Calculated properties

When a Zn atom (neighbours O at 1.89, 1.91, 1.91 and 2.47 Å; nearest metal Ga at 2.92 Å; 4.52 Å from the defect) at an O vacancy holding one H (charge 0; as H on metal; the missing O was bonded to 3 In and 1 Zn; nearest metals Zn at 1.8 Å, In at 2.2 Å, In at 2.4 Å, In at 2.6 Å and Zn at 3.0 Å) in amorphous InGaZnO4 is calculated with HSE06 on r²SCAN geometries (remark: not checked against measurements; a learned potential made the glass; it may ionize in a larger cell; the isotropic part lacks core polarization; this form is never the stable one in HSE06), the zinc-67 isotropic hyperfine constant is 18.0 MHz, the principal ⁶⁷Zn hyperfine coupling constant of smallest magnitude is 14.5 MHz, the intermediate-magnitude principal value of the ⁶⁷Zn hyperfine tensor is 15.4 MHz and the ⁶⁷Zn hyperfine coupling Azz (largest-magnitude principal value) is 24.2 MHz. We ran LAK on r²SCAN geometries on a Zn atom (neighbours O at 1.94, 1.97, 2.04 and 2.05 Å; nearest metal Ga at 3.18 Å; 5.08 Å from the defect) at an O vacancy holding one H (charge 0; as H on metal; the missing O was bonded to 2 Ga and 1 Zn; nearest metals Ga at 1.9 Å, Ga at 2.1 Å, Zn at 2.5 Å, Zn at 2.8 Å and Zn at 2.8 Å) in amorphous ternary oxide containing gallium and zinc in a mole ratio of 1 to 5 (remark: not checked against measurements; a learned potential made the glass; it may ionize in a larger cell; the isotropic part lacks core polarization; this form is never the stable one in HSE06) and found that its zinc-67 isotropic hyperfine constant is 7.0 MHz, its principal ⁶⁷Zn hyperfine coupling constant of smallest magnitude is 6.6 MHz, its intermediate-magnitude principal value of the ⁶⁷Zn hyperfine tensor is 6.8 MHz and its ⁶⁷Zn hyperfine coupling Azz (largest-magnitude principal value) is 7.7 MHz.